DFT results

Crystal, Space group, System, Functional, Remark, Result
Ti3AgS6, No. 163, "bromine at the sulfur position, sublattice concentration 1/24", optB88-vdW, doubtful: it includes the strain energy of another functional's geometry, energy of substitution 0.00 eV
Cd4Zn4S5Te3, P3m1, "Se substituting for S (site 5 of 5), 1 in 15", r2SCAN, -, energy of substitution -0.03 eV
CrAl8, No. 139, -, LDA, -, D(E) averaged from about 0.2 eV below to about 0.2 eV above E_F 0.553 states/eV per atom; near-E_F spin polarization -5.02 %; maximum spin magnetic moment on a single atom 2.077 Bohr magnetons
monoclinic LaNbO4, -, "sodium at the lanthanum position, sublattice concentration 1/4", r2SCAN, doubtful: it includes the strain energy of another functional's geometry, energy of substitution 10.07 eV